Compound  Space group  Case  Theory  O adsorption energy from a machine-learned potential (geometry optimized with that potential, not DFT) [eV]
La2Ni3(010)  Cmce, orthorhombic  slab: large  learned potential, on a structure that it relaxed and DFT didn't  -2.89
Fe5Ni7(113)  P4/mmm, tetragonal  slab: large  learned potential, on a structure that it relaxed and DFT didn't  -0.418
MnCuAl2(112)  I4/mmm, tetragonal  slab: large  learned potential, on a structure that it relaxed and DFT didn't  -1.512
Mn2Ni5Ge  Pbam  (041) surface  learned potential, on a structure that it relaxed and DFT didn't  -0.24